First-principles data

## polar orthorhombic HfO2 with Ce substituting for 6.25% of the cations, (001) epitaxial film, biaxial strain of -3%, alloy modelled by one Hf30Ce2O64 SQS, spatially uniform switching via a tetragonal structure
DFT (LDA) results
remark: the same calculation in r2SCAN+rVV10 missed its lab check; real films switch at far lower fields
intrinsic Ec from the steepest slope of the path (forward): 16.0 MV/cm
intrinsic coercive field from the maximum slope of the switching path, backward: 15.6 MV/cm

## In/Ta co-substituted Pca2₁ Hf0.5Zr0.5O2 (In on 6.25% of cation sites, Ta on 6.25% of cation sites), zero stress, single Hf14Zr14In2Ta2O64 SQS, homogeneous polarization switching via the tetragonal phase
DFT (PBEsol) results
remark: the same calculation in r2SCAN+rVV10 missed its lab check; real films switch at far lower fields
intrinsic Ec from the steepest slope of the path (forward): 13.8 MV/cm
intrinsic coercive field from the maximum slope of the switching path, backward: 14.6 MV/cm

## wz-AlN with a cation-site Sc concentration of 33.3%, (0001) thin film, in-plane biaxial strain -2%, one Al32Sc16N48 quasirandom supercell, homogeneous ferroelectric switching along the path through the planar h-BN-like configuration
r2SCAN+rVV10 results
remark: this method missed its lab check; real films switch at far lower fields
intrinsic Ec from the steepest slope of the path (forward): 31.2 MV/cm
intrinsic coercive field from the maximum slope of the switching path, backward: 31.2 MV/cm

## polar orthorhombic HfO2 with Si substituting for 6.25% of the cations, (001) thin film, in-plane biaxial strain 0%, one Hf30Si2O64 quasirandom supercell, homogeneous ferroelectric switching along the polar/spacer layer-exchange path
r2SCAN+rVV10 results
remark: this method missed its lab check; real films switch at far lower fields
intrinsic Ec from the steepest slope of the path (forward): 12.1 MV/cm
intrinsic coercive field from the maximum slope of the switching path, backward: 11.9 MV/cm